DFT results

## Ge₂WCrTe₆, 2D slab, in-plane strain: +4.8%, biaxial
rSCAN results
net spin moment: 0.59 Bohr magnetons per atom

## VS₂, 2D slab
DFT (r2SCAN) results
remark: doubtful
net spin moment: 0.34 Bohr magnetons per atom

## HfNbTi₂O₈ (Pm), shear strain of +1.2% between the [100] and [010] directions
DFT (PBE) results
net spin moment: 0.06 Bohr magnetons per atom

## Ni2In-type MnNiGe
DFT (r2SCAN) results
net spin moment: 1.22 Bohr magnetons per atom

## CuSnO₃ (R3̄)
DFT (r2SCAN) results
net spin moment: 0.20 Bohr magnetons per atom

## CoNi₂F₆ (P4₂/mnm)
PBE+U results
net spin moment: 0.00 Bohr magnetons per atom

## Co₄ZnPb (P6̄m2)
DFT (PBEsol) results
net spin moment: 0.88 Bohr magnetons per atom

## spiroffite (Mn₂Te₃O₈)
DFT (r2SCAN) results
net spin moment: 0.00 Bohr magnetons per atom

## MnTe (P63/mmc), +2.25% shear strain between [0001] and [1-100]
rSCAN results
net spin moment: 0.00 Bohr magnetons per atom

## HfV₃O₈ (Pm)
DFT (r2SCAN) results
net spin moment: 0.25 Bohr magnetons per atom

## NaLaFeTaO₆ (F4̄3m)
DFT (PBEsol) results
remark: doubtful
net spin moment: 0.42 Bohr magnetons per atom

## RbRe₂O₆ (Fd3̄m)
DFT (LDA) results
net spin moment: 0.00 Bohr magnetons per atom

## Ni
DFT (LDA) results
net spin moment: 0.57 Bohr magnetons per atom
measured: saturation moment per atom 0.6 μB (fcc)

## Mn₂CoNi (P2/m)
WC results
remark: not the ground state
net spin moment: 1.52 Bohr magnetons per atom

## MnRu3 (P2/m), on the lattice of MnFe3
DFT (PBEsol) results
net spin moment: 0.41 Bohr magnetons per atom

## NdFeNi4 (P-6m2), -1.2% uniaxial strain along [0001]
DFT (PBEsol) results
net spin moment: 1.11 Bohr magnetons per atom
measured: unstrained NdFeNi4 (P6/mmm): saturation moment per atom 0.895 μB

## Mn₅S₈ (C2/m)
TPSS results
net spin moment: 0.15 Bohr magnetons per atom

## NiCr₃C₄ (Pmmm)
DFT (PBE) results
net spin moment: 0.49 Bohr magnetons per atom

## cubic perovskite CaVO₃
hybrid DFT (HSE06) results
remark: doubtful
net spin moment: 0.20 Bohr magnetons per atom

## L12-ordered NiPd₃, same cell size and shape as Al₃Ni
DFT (PBE) results
remark: doubtful
net spin moment: 0.36 Bohr magnetons per atom

## antifluorite K2ReBr6 (Fm-3m)
TASK results
remark: not the ground state
net spin moment: 0.33 Bohr magnetons per atom

## Li6MnO5 (I4mm)
DFT (r2SCAN) results
net spin moment: 0.25 Bohr magnetons per atom

## HfVO₄ (Pmc2₁)
optB86b-vdW results
net spin moment: 0.17 Bohr magnetons per atom

## FeZnO₂ (P6̄m2)
vdW-DF-cx results
remark: not the ground state
net spin moment: 1.01 Bohr magnetons per atom